First-principles data

crystal & symmetry & system & method & remark & result \\
\hline
a-SiO2 terminated by OH at an areal density of 4.1 nm⁻² & - & band of the Si-O stretch of O bonded to Hf and Si (mixed with the antisymmetric Hf-O stretch of O bonded to Hf and Si; Si-O stretch of OH bonded to Si; the lower in wavenumber of 2 such; one mode per cell) at the reacting site after the step O-H* + O-HfI3* → (O)2HfI2* + HI (earlier: HfI4 binds at O-H and loses I as HI), cell covering 1.5 square nanometres & rev-vdW-DF2 & not checked against measurements; one small patch, and a learned potential made the glass; the product may have lower forms & infrared intensity (per cell, field normal to the surface) 0.1 km/mol \\
interstitial hydrogen in amorphous indium gallium magnesium oxide (In:Ga:Mg = 1:1:1) & - & number of atoms: 154, sample index: 1 & r²SCAN & a learned potential made the glass; the activation energy is too high, to judge by measurements on In-Ga-Zn oxides; corrected for the glass's own relaxation & long-range migration barrier from the deepest site (charge +1) 1.29 eV \\
TiN & Fm-3m & vacancy-mediated Sn diffusion, N-site substitutional–vacancy pair, vacancy also on the N site & r²SCAN & not checked against measurements; activation energies built on it missed their lab check & migration barrier (in all three dimensions) 3.17 eV; top of the highest hop in which the guest moves (above the lowest guest-vacancy pair) 1.77 eV \\
O3 adsorbed on graphite(0001) & - & coverage 0.77 per nm², intact & RPBE-D3//r2SCAN+rVV10 & - & adsorption energy (negative if bound) -0.37 eV \\
crystalline Y2O3 & Ia-3 & etch reaction 1/2 Y2O3(s) + 3 HCl(g) + 2 pyridine(g) → YCl3(py)2(g) + 1.5 H2O(g) (py = pyridine) & rev-vdW-DF2//r2SCAN+rVV10 & only r2SCAN+rVV10 has a lab check's verdict & overall reaction energy per atom removed -1.55 eV \\
CH3CH adsorbed on Al/Cu-terminated θ-CuAl2(101) & - & - & r2SCAN+rVV10//rev-vdW-DF2 & the same calculation in rev-vdW-DF2 missed its lab check & formation energy (against CH4(g) and H2(g)) 1.84 eV \\
gas-phase dissociation Fe(CO)3(NCMe)⁺ → Fe(CO)2(NCMe)⁺ (rearranged) + CO & - & NCMe: acetonitrile & ωB97M-V//ωB97X-D3(BJ) & not checked against measurements; far from the other functionals; a ground state's spin is unsure & dissociation energy at 0 K 0.91 eV \\
Si diffusion in fcc Ir along the Σ3 (111) symmetric tilt grain boundary with tilt axis [1-10] & - & - & RPBE & the same calculation in r2SCAN missed its lab check & migration barrier of the pair of substitutional Si and a vacancy on Ir sites (along [1-10]) 1.54 eV; migration barrier of the pair of substitutional Si and a vacancy on Ir sites (along [11-2]) 1.54 eV \\